{"compound": "Sc2HfN", "space_group": "Immm", "system": "-1.2% biaxial strain in the (001) plane", "method": "r²SCAN", "remark": "without LO-TO splitting", "maximum zone-center phonon frequency (no LO-TO splitting) [cm-1]": 519}
{"compound": "Rb2InSbTe4", "space_group": "P2/m", "system": "on the lattice of Rb2YSbTe4", "method": "GGA-PBEsol", "frequency of the lowest Γ-point optical mode (negative values denote imaginary frequencies) [cm-1]": 34.54}
{"compound": "Ta₂MoPd", "space_group": "Fm-3m, No. 225", "method": "DFT-LDA", "average DOS within approximately ±0.2 eV of the Fermi level [states/eV per atom]": 1.033, "average vF [10⁵ m/s]": 3.740, "isotropic shear modulus μ (Hill approximation) [GPa]": 67.21, "modulus of elasticity (Hill average) [GPa]": 185.0, "elastic tensor component C11 [GPa]": 296.5, "elastic tensor component C12 [GPa]": 224.6}
{"compound": "ordered CuAlSe₀.₅S₀.₅Te", "space_group": "C2, No. 5", "method": "GGA-PBEsol", "E_form [eV per atom]": -0.46}